[HSE06 on r²SCAN+rVV10 geometries] polar Pca2₁ HfO2 containing Bi on 6.25% of cation sites together with compensating O-site vacancies on 1.56% of O sites, stress-free, one quasi-random Hf30Bi2O63 cell, uniform polarization reversal with oxygen crossing the cation planes, through Pbcm (remark: not checked against measurements): switching barrier = 187.4 meV per formula unit
[HSE06 on r²SCAN+rVV10 geometries] Lu,Ta-codoped polar orthorhombic HfO2 (Pca2₁) with 12.5% Lu and 12.5% Ta on the cation sites, stress-free, one quasi-random Hf24Lu4Ta4O64 cell, uniform polarization reversal through the tetragonal structure (remark: not checked against measurements): switching barrier = 62.7 meV per formula unit
[PBEsol] wurtzite Al0.83Sc0.17N with In on 2.08% of the cation sites, stress-free, one quasi-random Al39Sc8InN48 cell, lowest unconstrained path found for polarization reversal in 48 formula units (remark: not checked against measurements): switching barrier = 77.5 meV per formula unit
[LDA] polar orthorhombic (Pca21) ZrO2 with La on 12.5% of the cation sites and F on 6.25% of the anion sites, stress-free, one quasi-random Zr28La4O60F4 cell, uniform polarization reversal with oxygen crossing the cation planes, through Pbcm (remark: not checked against measurements): switching barrier = 132.8 meV per formula unit, energy of the reversed state relative to the start, with the dopants left in place = 14.2 meV per formula unit, spontaneous polarization (half the charge switched along c) = 67.0 μC/cm²